Calculated properties

According to r²SCAN+rVV10 with independent particles and G0W0's gap, luzonite-type In0.25Ga0.75As has a variation of the optical absorption onset with polarisation of 0.00 eV, a high-frequency dielectric constant ε∞ in the independent-particle approximation of 10.99, a photovoltaic efficiency limit for an absorber thickness of 30 nm of 8.6 % and an optical absorption coefficient α at 589 nm of 6.06 per μm.

According to r²SCAN+rVV10, Rb2Li2Mg3H3F7 (I4mm) has a modulus of rigidity of 46 GPa and an elastic modulus of 110 GPa.

At the r²SCAN+U level, K2ZnV2O7 (P42/mnm) shows an enthalpy of formation of -2.3 eV/atom.

According to DFT-HSE06, BiCuSn3Se5 (P3m1) has a theoretical E_gap of 0.1 eV.